Calculations on a (11-20) slab of AuGeLa in #186 (6.7 Å film) with WC yield a density of states N(E) averaged over approximately EF ± 0.2 eV of 0.556 states/eV per atom.
With DFT (PBEsol), we obtain for a (100) slab of TiSi2-type Ge₂Ti (5.0 Å film) a γ_surf of 1.7 J/m².
With PET-OMat-S (machine-learned potential), we obtain for a neutral monovacancy (Vac_{Pt}) in Pt in #166 (under +2.4% of biaxial strain in the (111) plane, 27-atom cell, from the pure elements) a formation enthalpy of 0.8 eV. As measured, Pt (fcc, Fm-3m) has a vacancy formation energy of 1.5 eV.
With DFT (r2SCAN), we obtain for Li8PNH2 in I-4 (remark: doubtful: it includes the strain energy of another functional's geometry) an E_f of -0.5 eV/atom.